Simulation summary

bare Mo(110), inhibitor layer of diethyl sulfide (bound by Et2S → C2H5S* + C2H5*), 1.54 nm² cell
functional: r2SCAN+rVV10
remark: this method missed its lab check on layers' densities and losses
differential reaction energy per molecule between coverages of 0 and 0.7 nm⁻²: -3.91 eV
differential reaction energy per molecule between coverages of 0.7 and 1.3 nm⁻²: -3.74 eV
differential reaction energy per molecule between coverages of 1.3 and 2 nm⁻²: -3.37 eV
differential reaction energy per molecule between coverages of 2 and 2.6 nm⁻²: -2.92 eV
differential reaction energy per molecule between coverages of 2.6 and 3.3 nm⁻²: -1.36 eV

clean copper (100) surface, ordered monolayer of the thiol C2H6S (R-SH → RS* + ½ H2, R = ethyl)
functional: optB88-vdW on rev-vdW-DF2 geometries
remark: not checked against measurements; without the metal adatoms that real thiolates bind; a small difference, which magnifies errors
reaction energy per additional molecule as coverage goes from 3.94 to 4.51 nm⁻² (negative if favourable): -1.6 eV
reaction energy per additional molecule as coverage goes from 4.51 to 5.26 nm⁻² (negative if favourable): -1.2 eV